r²SCAN+rVV10 predicts that the reaction Si-O + H2 → Si-H + H-O of one molecule with one Si-O bond in amorphous SiO2 (OH/Si = 1/6, modeled as Si36O75H6) (at a typical Si–O–Si linkage of 131°, breaking bond 1.62 Å, target Si bonded to 4 O, leaving O to 2 Si) (remark: the glass is a bond-switching model) has a zero-point energy correction to the pre-reaction complex energy (relative to the free gas and the empty glass) of 0.15 eV, a zero-point correction to ETS, with the free gas and the empty glass as reference of 0.14 eV and a ΔZPE of reaction (vs. free molecule + bare glass) of 0.26 eV.
r²SCAN+rVV10 predicts that the reaction Si-H + NH3 → Si-NH2 + H2 of one molecule with one Si-H bond in hydrogenated amorphous silicon carbonitride (SiCN:H) with 39% H (modelled as Si36N22C28H54) (at one 1.49 Å bond picked as typical, with the attacked Si bonded to 2 H and 2 C, and the leaving H to 1 Si) (remark: the glass is a bond-switching model; includes a lasting rearrangement of the glass) has a zero-point energy correction to the pre-reaction complex energy (relative to the free gas and the empty glass) of 0.04 eV, a zero-point correction to ETS, with the free gas and the empty glass as reference of -0.01 eV and a change in zero-point energy on reaction, from the free gas and the empty glass to the reacted glass and the free by-product of -0.17 eV.
r²SCAN+rVV10 predicts that the reaction Si-CH3 + H2 → Si-H + CH4 of one molecule with one Si-CH3 bond in organosilicate glass (SiCOH) with one methyl group to each Si (modelled as Si22C22O33H66) (at one 1.85 Å bond picked for a low product, with the attacked Si bonded to 3 O and 1 C, and the leaving C to 3 H and 1 Si at angles of 110°, 110° and 113° to the bond) (remark: the glass is a bond-switching model) has a zero-point energy correction to the pre-reaction complex energy (relative to the free gas and the empty glass) of 0.09 eV and a change in zero-point energy on reaction, from the free gas and the empty glass to the reacted glass and the free by-product of 0.18 eV.
r²SCAN+rVV10 gives the reaction Zr-O + H2 → Zr-H + H-O of one molecule with one Zr-O bond in amorphous ZrO2 (at one 2.13 Å bond picked as typical, with the attacked Zr bonded to 6 O, and the leaving O to 3 Zr at angles of 110° and 143° to the bond) (remark: a learned potential made the glass; other bonds change too) a zero-point energy correction to the pre-reaction complex energy (relative to the free gas and the empty glass) of 0.22 eV.
r²SCAN+rVV10 gives the reaction Si-O + CH3OH → Si-OCH3 + H-O of one molecule with one Si-O bond in OSG network (SiCOH) of composition Si27C18O45H54 with 1.5 silicon atoms per CH3 group (at a typical Si–O–Si linkage of 139°, breaking bond 1.62 Å, target Si bonded to 4 O, leaving O to 2 Si) (remark: the glass is a bond-switching model) a zero-point energy correction to the pre-reaction complex energy (relative to the free gas and the empty glass) of 0.06 eV, a zero-point correction to ETS, with the free gas and the empty glass as reference of -0.04 eV and a ΔZPE of reaction (vs. free molecule + bare glass) of 0.07 eV.
r²SCAN+rVV10 gives the reaction Si-C + HF → Si-F + H-C of one molecule with one Si-C bond in amorphous SiOC (9 at.% C, no H, modeled as Si42C10O64) (scission of one typical 1.89 Å bond, first shell of attacked Si: 3 O + 1 C, of departing C: 4 Si, Si–C–Si angles involving this bond 107°, 114° and 117°) (remark: the glass is a bond-switching model) a zero-point energy correction to the pre-reaction complex energy (relative to the free gas and the empty glass) of 0.08 eV, a zero-point correction to ETS, with the free gas and the empty glass as reference of -0.03 eV and a ΔZPE of reaction (vs. free molecule + bare glass) of 0.14 eV.
r²SCAN+rVV10 gives the reaction Al-O + H2O → Al-OH + H-O of one molecule with one Al-O bond in amorphous Al2SiO5 (at one 1.92 Å bond picked for a low transition state, with the attacked Al bonded to 5 O, and the leaving O to 3 Al at angles of 124° and 127° to the bond) (remark: a learned potential made the glass) a zero-point energy correction to the pre-reaction complex energy (relative to the free gas and the empty glass) of 0.12 eV.
r²SCAN+rVV10 predicts that the reaction Si-O + H2O → Si-OH + H-O of one molecule with one Si-O bond in amorphous CaMgSi2O6 network (scission of one typical 1.68 Å bond, first shell of attacked Si: 4 O, of departing O: 2 Si + 1 Ca, O-centered angles involving this bond 89° and 124°) (remark: a learned potential made the glass; other bonds change too; includes a lasting rearrangement of the glass) has a zero-point energy correction to the pre-reaction complex energy (relative to the free gas and the empty glass) of 0.15 eV, a zero-point correction to ETS, with the free gas and the empty glass as reference of 0.02 eV and a ΔZPE of reaction (vs. free molecule + bare glass) of 0.13 eV.